Computed values

Q: What does DFT (LDA) give for a substitutional antimony impurity at the lead site in HPb2PF10 [P-1, No. 2] (1 in 4)?
A: The theoretical widest gap near the Fermi level is 3.825 eV and the theoretical gap between filled and empty levels is 0.621 eV.

Task: estimate the DFT-PBEsol result for a (110) slab of NbRu3Ge2 [P4/mmm, No. 123] (10.6 Å film).
Answer: surface energy 1.83 J/m2

Q: What does DFT-r2SCAN give for a neutral tin monovacancy (next to 6 Ca and 3 Sr) in SrCaSn [P31m, No. 157] (27-atom cell)?
A: The net spin moment of the cell is 1.915 μB and the largest spin moment on one atom is 0.032 μB.

Q: What does HISS give for a (001) slab of Cd2CuP2O8 [P-1, No. 2] (19.5 Å film)?
A: The ionization energy is 8.49 eV.

Q: What does DFT-r2SCAN give for ordered AgInTe1.75Se0.25 [P1, No. 1]?
A: The volume is 33.5 Å³/atom.

Task: estimate the DFT-r2SCAN result for ordered ZnS0.5Se0.25Te0.25 [Pmm2, No. 25].
Answer: lattice constant a 4.000 Å, lattice constant b 7.997 Å and lattice constant c 5.608 Å

Task: estimate the r2SCAN+D3(BJ)-ATM result for a substitutional cadmium impurity at the vanadium site in V2SiO5 [I41/amd, No. 141] (1 in 8).
Answer: theoretical gap between filled and empty levels 0.000 eV

Task: estimate the SG4 result for Zr substituting for Ca in CaRuZn [C2/m] (1 in 12).
Answer: density of states within about 0.4 eV of the Fermi level 0.674 states/eV per atom

Q: What does DFT-r2SCAN give for a (100) slab of ScRh2Si [I4/mmm, No. 139] (8.2 Å film)?
A: The surface energy is 1.64 J/m2.

Task: estimate the PBEsol+DMFT result for a (10-10) slab of MgLaPd2Ge2 [P-3m1, No. 164] (3.7 Å film).
Answer: theoretical band gap 0.00 eV

Q: What does HISS give for a substitutional gallium impurity at the tantalum site in L12 TaCo3 [Pm-3m, No. 221] (1 in 8)?
A: The density of states within about 0.4 eV of the Fermi level is 0.236 states/eV per atom.

Task: estimate the DFT-PBEsol result for CrRh3 [I4/mmm, No. 139].
Answer: density of states within about 0.2 eV of the Fermi level 1.166 states/eV per atom, mean Fermi velocity 3.798 10⁵ m/s, spin polarisation near the Fermi level 16.37 % and largest spin moment on one atom 1.375 μB

Task: estimate the DFT-r2SCAN result for the neutral sodium self-interstitial in Na2YAgI6 [R3, No. 146] (30-atom cell).
Answer: largest shift of a host atom 2.129 Å

Task: estimate the DFT-PBEsol result for TaNbMoMn [F-43m, No. 216].
Answer: lowest optical phonon at the zone centre (negative if imaginary) 192.6 cm⁻¹

Q: What does r2SCAN+D3(BJ) give for a substitutional chlorine impurity at the sulfur site (site 1 of 4) in TaSn3S8 [P2/m, No. 10] (1 in 16)?
A: The lattice constant a is 6.468 Å, the lattice constant b is 3.608 Å, the lattice constant c is 11.66 Å, the mean distance from the doped site to its 3 nearest neighbours is 2.741 Å and the change in volume per atom is 0.675 %.

Task: estimate the DFT-HSE06 result for Hg substituting for Ga in Ca4Ag2InGa [R-3m] (1 in 4).
Answer: density of states within about 0.4 eV of the Fermi level 0.516 states/eV per atom

Task: estimate the DFT-PBEsol result for NbV2Cr [C2/m, No. 12].
Answer: volume 13.7 Å³/atom

Task: estimate the DFT-r2SCAN result for a (110) slab of ordered Zr0.75Ti0.25Rh [P4/mmm, No. 123] (4.4 Å film) (remark: doubtful).
Answer: density of states within about 0.2 eV of the Fermi level 0.805 states/eV per atom

Task: estimate the HSE03 result for a (100) slab of Ba2ThAg2Se5 [C2/m, No. 12] (12.7 Å film).
Answer: theoretical band gap 1.83 eV

Task: estimate the DFT-HSE06 result for a substitutional phosphorus impurity at the sulfur site in a sheet of Ta2S (1 in 8).
Answer: theoretical gap between filled and empty levels 0.000 eV

Q: What does DFT-PBEsol give for a (11-20) slab of TlCdSbCl6 [P312, No. 149] (10.2 Å film)?
A: The theoretical band gap is 2.96 eV.

Task: estimate the B3LYP result for a substitutional cobalt impurity at the iron site in rhombohedral BiFeO3 (1 in 6) (remark: doubtful).
Answer: theoretical widest gap near the Fermi level 2.369 eV and theoretical gap between filled and empty levels 2.369 eV

Task: estimate the PET-OMat-S (machine-learned potential) result for a neutral cobalt monovacancy in Sc2IrCo [Fm-3m, No. 225] (32-atom cell, from the pure elements).
Answer: defect formation energy 0.73 eV

Task: estimate the DFT-r2SCAN result for a thin film exposing the (010) face of Tl4InI5 (about 10 Å thick, with Ag for the outermost In).
Answer: theoretical band gap 2.32 eV